DFT results

At the HSE06 + spin-orbit coupling level, the junction between In0.0625Al0.75Ga0.1875Sb and Al0.375Ga0.625As0.0625Sb0.9375 (substrate: InAs(001)) shows a CBO (Al0.375Ga0.625As0.0625Sb0.9375 − In0.0625Al0.75Ga0.1875Sb) of -0.145 eV, a VBO (In0.0625Al0.75Ga0.1875Sb − Al0.375Ga0.625As0.0625Sb0.9375) of -0.098 eV, a calculated band gap of In0.0625Al0.75Ga0.1875Sb of 1.280 eV and a calculated band gap of Al0.375Ga0.625As0.0625Sb0.9375 of 1.037 eV.
At the HSE06 + spin-orbit coupling level, the junction between Si1−xGex (x = 0.625) and Ge (substrate: Si0.25Ge0.75(001)) shows a CBO (Ge − Si0.375Ge0.625) of 0.172 eV, a VBO (Si0.375Ge0.625 − Ge) of -0.337 eV, a calculated band gap of Si0.375Ge0.625 of 0.869 eV and a calculated band gap of Ge of 0.704 eV.
According to HSE06 + spin-orbit coupling, Cd0.0625Mg0.9375S0.625Te0.375/Hg0.125Zn0.875Se0.75Te0.25 on InP(001) has a CBO (Hg0.125Zn0.875Se0.75Te0.25 − Cd0.0625Mg0.9375S0.625Te0.375) of -0.752 eV, a VBO (Cd0.0625Mg0.9375S0.625Te0.375 − Hg0.125Zn0.875Se0.75Te0.25) of -0.423 eV, a calculated band gap of Cd0.0625Mg0.9375S0.625Te0.375 of 2.626 eV and a calculated band gap of Hg0.125Zn0.875Se0.75Te0.25 of 1.451 eV.
According to HSE06 + spin-orbit coupling, Al0.1875Ga0.8125As/In0.0625Al0.9375As on GaAs(001) has a CBO (In0.0625Al0.9375As − Al0.1875Ga0.8125As) of -0.008 eV, a VBO (Al0.1875Ga0.8125As − In0.0625Al0.9375As) of 0.397 eV, a calculated band gap of Al0.1875Ga0.8125As of 1.534 eV and a calculated band gap of In0.0625Al0.9375As of 1.923 eV.
According to HSE06 + spin-orbit coupling, the junction between InxGa1−xAs (x = 0.5) and In0.9375Ga0.0625As0.5625P0.4375 (substrate: InP(001)) has a CBO (In0.9375Ga0.0625As0.5625P0.4375 − In0.5Ga0.5As) of 0.028 eV, a VBO (In0.5Ga0.5As − In0.9375Ga0.0625As0.5625P0.4375) of 0.097 eV, a calculated band gap of In0.5Ga0.5As of 0.652 eV and a calculated band gap of In0.9375Ga0.0625As0.5625P0.4375 of 0.778 eV.
According to HSE06 + spin-orbit coupling, AlP/AlAs0.6875Sb0.3125 on Al0.5Ga0.5As(001) has a CBO (AlAs0.6875Sb0.3125 − AlP) of 0.412 eV, a VBO (AlP − AlAs0.6875Sb0.3125) of -0.979 eV, a calculated band gap of AlP of 1.873 eV and a calculated band gap of AlAs0.6875Sb0.3125 of 1.306 eV.
According to HSE06 + spin-orbit coupling, the junction between In0.375Ga0.625As0.625P0.375 and GaAs1−xPx (x = 0.0625) (substrate: GaAs0.9375P0.0625(001)) has a CBO (GaAs0.9375P0.0625 − In0.375Ga0.625As0.625P0.375) of 0.153 eV, a VBO (In0.375Ga0.625As0.625P0.375 − GaAs0.9375P0.0625) of -0.025 eV, a calculated band gap of In0.375Ga0.625As0.625P0.375 of 1.256 eV and a calculated band gap of GaAs0.9375P0.0625 of 1.385 eV.
According to a dielectric-dependent hybrid + spin-orbit coupling, the junction between NaxAg1−xTaO3 (x = 0.5) and CaxPb1−xSnO3 (x = 0.5) (substrate: NdScO3(001)) (remark: this method failed a lab check: barrier for electrons) has a CBO (Ca0.5Pb0.5SnO3 − Na0.5Ag0.5TaO3) of 0.120 eV.
According to HSE06 + spin-orbit coupling, the junction between ZnTe and HgxZn1−xTe (x = 0.1875) (substrate: ZnTe(001)) has a CBO (Hg0.1875Zn0.8125Te − ZnTe) of -0.393 eV, a VBO (ZnTe − Hg0.1875Zn0.8125Te) of -0.149 eV, a calculated band gap of ZnTe of 1.989 eV and a calculated band gap of Hg0.1875Zn0.8125Te of 1.446 eV.
At the HSE06 + spin-orbit coupling level, the junction between MgS and ZnSe (substrate: GaAs(001)) shows a CBO (ZnSe − MgS) of -0.578 eV, a VBO (MgS − ZnSe) of -1.638 eV, a calculated band gap of MgS of 4.534 eV and a calculated band gap of ZnSe of 2.318 eV.
According to a dielectric-dependent hybrid + spin-orbit coupling, the junction between CaZrO3 and BiScO3 (substrate: CaZrO3(001)) (remark: this method failed a lab check: barrier for electrons) has a CBO (BiScO3 − CaZrO3) of -1.335 eV.
According to a dielectric-dependent hybrid + spin-orbit coupling, the junction between β-AlGaO3 and β-(AlxGa1−x)2O3 (x = 0.125) (substrate: β-Ga2O3(010)) has a CBO (β-Al0.25Ga1.75O3 − β-AlGaO3) of -0.825 eV, a calculated band gap of β-AlGaO3 of 6.116 eV and a calculated band gap of β-Al0.25Ga1.75O3 of 5.240 eV.